Formula  Symmetry  Theory  G_H [GPa]  E_Hill [GPa]  Single-crystal elastic constant C11 [GPa]  Single-crystal elastic constant C12 [GPa]  Single-crystal elastic constant C13 [GPa]  Single-crystal elastic constant C33 [GPa]
CoNi3Cu4  R3m  EAM (force field)  69.51  179.1  261.5  96.31  71.40  270.1